Simulation summary

With r2SCAN+rVV10, we obtain for H2 adsorbed on GaN(0001), with NH2 on three in four of the top Ga atoms and NH3 on the rest (coverage 0.95 per nm², intact) (remark: the slab has an unscreened polarization field) a deformation energy of the surface of 0.00 eV, a deformation energy of the adsorbate of 0.00 eV, an interaction energy between the distorted adsorbate and distorted surface of -0.05 eV, an E_c^nl contribution to E_ads of -0.03 eV, a zero-point energy change upon adsorption (ΔZPE) of 0.05 eV and a highest harmonic vibrational frequency of the adsorbate of 4368 cm⁻¹.
With r2SCAN+rVV10, we obtain for SiH2Cl2 adsorbed on zinc-blende ZnS(110) with a H2S layer of one per top Zn, 1/3 split into SH and H (coverage 0.82 per nm², intact) a deformation energy of the surface of 0.01 eV, a deformation energy of the adsorbate of 0.01 eV, an interaction energy between the distorted adsorbate and distorted surface of -0.44 eV, an E_c^nl contribution to E_ads of -0.23 eV, a zero-point energy change upon adsorption (ΔZPE) of 0.02 eV and a highest harmonic vibrational frequency of the adsorbate of 2291 cm⁻¹.
With r2SCAN+rVV10, we obtain for N adatom on the bare α-Al2O3(1-102) surface (coverage 0.82 per nm²) a deformation energy of the surface of 0.75 eV, an interaction energy between the distorted adsorbate and distorted surface of -1.59 eV, an E_c^nl contribution to E_ads of -0.09 eV, a zero-point energy change upon adsorption (ΔZPE) of 0.08 eV and a highest harmonic vibrational frequency of the adsorbate of 911 cm⁻¹.
With r2SCAN+rVV10, we obtain for HBr/monolayer MoSe2, freestanding (coverage 0.66 per nm², intact) a deformation energy of the surface of 0.00 eV, a deformation energy of the adsorbate of 0.00 eV, an interaction energy between the distorted adsorbate and distorted surface of -0.18 eV, an E_c^nl contribution to E_ads of -0.11 eV, a zero-point energy change upon adsorption (ΔZPE) of 0.02 eV and a highest harmonic vibrational frequency of the adsorbate of 2456 cm⁻¹.
With r2SCAN+rVV10, we obtain for CoCp(CO)2 adsorbed on hydroxylated monoclinic HfO2(001), with 7.6 bridging OH per nm² (coverage 0.95 per nm², intact) a deformation energy of the surface of 0.16 eV, a deformation energy of the adsorbate of 0.01 eV, an interaction energy between the distorted adsorbate and distorted surface of -1.02 eV and an E_c^nl contribution to E_ads of -0.46 eV.
With r2SCAN+rVV10, we obtain for HNMe2 adsorbed on fluorinated bixbyite In2O3(111), with 10.1 F per nm² (coverage 0.56 per nm², intact) (remark: one of several forms of this termination) a deformation energy of the surface of 0.42 eV, a deformation energy of the adsorbate of 0.06 eV, an interaction energy between the distorted adsorbate and distorted surface of -2.29 eV and an E_c^nl contribution to E_ads of -0.31 eV.
With r2SCAN+rVV10, we obtain for SiMe3(NMe2) adsorbed on bare 4H-SiC(11-20) (coverage 0.93 per nm², intact) (remark: at best metastable, as a reacted form is lower in r2SCAN+rVV10) a deformation energy of the surface of 0.48 eV, a deformation energy of the adsorbate of 0.62 eV, an interaction energy between the distorted adsorbate and distorted surface of -2.87 eV and an E_c^nl contribution to E_ads of -0.60 eV.
With r2SCAN+rVV10, we obtain for SiHMe3 adsorbed on fluorinated wurtzite ZnO(10-10), with 11.9 F per nm² (coverage 0.75 per nm², intact) (remark: the surface is metastable, as it has a lower form) a deformation energy of the surface of 0.25 eV, a deformation energy of the adsorbate of 0.08 eV, an interaction energy between the distorted adsorbate and distorted surface of -1.05 eV and an E_c^nl contribution to E_ads of -0.35 eV.